Calculations on Sr3HfGeO7 (I4mm) with DFT (r2SCAN) yield a cell parameter a of 4.006 Å, a c-axis length of 20.23 Å, a crystal density of 6.402 g/cc and a mean distance to the closest neighbouring atom of 2.101 Å. Calculations on TaSn2S2Se4 (Cm) with DFT (r2SCAN) yield a theoretical band-gap energy of 0.00 eV.